Computed values

α-KHF2 [I4/mcm], (100) surface, 13.7 Å film | DFT (r2SCAN) | surface energy 0.29 J/m²
Bi₂S₃ [R3̄m, No. 166], nanosheet, 1 layer | HSE03 | theoretical band gap 1.59 eV [measured: bulk Bi2S3 (phase not stated): band gap = 1.3 eV (direct, approximate)]